First-principles data

Task: estimate the r2SCAN with HSE06's shift result for Te54Si24As22 glass (remark: a learned potential made the glass).
Answer: RI at 1550 nm 3.361